DFT results

We ran LDA+U on the (110) surface of Rb2VF2Cl4 (space group C2/m) (11.2 Å film) and found that its magnetization M is 0.11 μB/atom.